Crystal, Case, Functional, Remark, Result
V_O near the a-Al2O3/a-InGaZnO4 interface, "1.4 Å into the amorphous Al2O3 from interface 2, total charge 0, reaction: the O vacancy + H2 → 2 H on its cations", r2SCAN+rVV10, one path at one site in one model; not checked against measurements, "E_TS − E_IS 1.30 eV; E_a,rev 1.94 eV; reaction energy ΔE_r (E_FS − E_IS) -0.64 eV"
V_O near the a-SiO2/a-InGaZnO4 interface, "1.3 Å into the amorphous InGaZnO4 from interface 1, total charge +2, reaction: H in the O vacancy + H on a nearby anion → the vacancy + H2", hybrid DFT (HSE06), one path at one site in one model; not checked against measurements, "E_TS − E_IS 0.58 eV; E_a,rev 0.10 eV; reaction energy ΔE_r (E_FS − E_IS) 0.48 eV"
C dangling bond (three Si back bonds) near the interface of SiO2 with the polar faces of 4H-SiC, "0.8 Å into the 4H-SiC from interface 2, the C face, (000-1), of 4H-SiC against SiO2, total charge +1, reaction: C-H + H in a bond of the channel → bare C + H2", hybrid DFT (HSE06), "one path at one site in one model; an end point may not be fully relaxed; more than one step, with one saddle converged; the path dips below its start; this method missed its lab check", E_TS − E_IS 2.11 eV
nitrogen dangling bond backed by two silicon atoms in the vicinity of the interface between a nitrided SiO2 film and (110)-oriented silicon, "0.3 Å into the amorphous SiO2 from interface 2, total charge 0, reaction: N• + H2 → N-H + H", LC-ωPBE, "one path at one site in one model; the released atom ends up bonded, not free; not checked against measurements", "E_TS − E_IS 0.54 eV; E_a,rev 1.73 eV; reaction energy ΔE_r (E_FS − E_IS) -1.20 eV"
a Ga dangling bond (backed by three N) near the interface of Si3N4 on the polar faces of GaN, "0.6 Å into the GaN from interface 1, the Ga face, (0001), of GaN against Si3N4, total charge 0, reaction: Ga-H + H′2 → Ga-H′ + HH′", RPBE, one path at one site in one model; not checked against measurements, "E_TS − E_IS 1.16 eV; E_a,rev 1.16 eV; reaction energy ΔE_r (E_FS − E_IS) 0.00 eV"
O vacancy near the interface of a-HfO2 on ML MoS2, "1.1 Å into the amorphous HfO2 from interface 1, total charge +2, reaction: H in the O vacancy + H on a nearby anion → the vacancy + H2", HSE06+D3(BJ), one path at one site in one model; may include a change elsewhere in the stack; the reactants have a lower arrangement; not checked against measurements, E_TS − E_IS 1.19 eV; reaction energy ΔE_r (E_FS − E_IS) -0.04 eV
an N dangling bond (backed by three Ga) near the interface of SiO2 on the polar faces of GaN, "1.0 Å into the GaN from interface 2, the N face, (000-1), of GaN against SiO2, total charge 0, reaction: N• + H2 → N-H + H", RPBE, one path at one site in one model; the reactants have a lower arrangement; not checked against measurements, E_TS − E_IS 0.28 eV
O(Hf)2 dangling-bond defect near the a-HfO2/ML-WSe2 interface, "1.2 Å into the amorphous HfO2 from interface 2, total charge 0, reaction: O-H → bare O + H on a nearby anion", HSE06+D3(BJ), one path at one site in one model; may include a change elsewhere in the stack; not checked against measurements, "E_TS − E_IS 0.39 eV; E_a,rev 0.22 eV; reaction energy ΔE_r (E_FS − E_IS) 0.16 eV"
O dangling bond (backed by one Si) near the interface of SiO2 on Si0.75Ge0.25(001) strained to Si, "5.3 Å into the amorphous SiO2 from interface 1, total charge 0, reaction: O-H → bare O + H on a nearby anion", RPBE, one path at one site in one model; not checked against measurements, "E_TS − E_IS 2.69 eV; E_a,rev 0.38 eV; reaction energy ΔE_r (E_FS − E_IS) 2.31 eV"
regular network In-O bond near the interface of a-InGaZn4O7 with an a-Al2O3 overlayer, "2.0 Å into the amorphous InGaZn4O7 from interface 2, total charge 0, reaction: among the atoms of In-O + HF, a step that breaks In-O, Zn-F, Zn-O, Zn-O, O-H and Al-O and forms In-F, Zn-O, Zn-O, Zn-F, O-Al, Al-O and O-H", r2SCAN+rVV10, one path at one site in one model; a more direct path may be much lower; not checked against measurements, "E_TS − E_IS 0.43 eV; E_a,rev 0.94 eV"
a Si dangling bond (backed by three O) near the interface of SiO2 on Si0.5Ge0.5(001) strained to Si, "3.6 Å into the amorphous SiO2 from interface 2, total charge 0, reaction: Si• + H2 → Si-H + H", hybrid DFT (HSE06), one path at one site in one model; this method missed its lab check, "E_TS − E_IS 0.46 eV; E_a,rev 0.16 eV; reaction energy ΔE_r (E_FS − E_IS) 0.31 eV"
regular network Zr-O bond near the interface of a-SiO2 with an a-ZrO2 overlayer, "2.1 Å into the amorphous ZrO2 from interface 1, total charge 0, reaction: Zr-O + H2O → Zr-OH + H-O", hybrid DFT (HSE06), "one path at one site in one model; the bonds that change differ from those named; an end point may not be fully relaxed; may include a change elsewhere in the stack; more than one step, with one saddle converged; not checked against measurements", E_TS − E_IS 1.93 eV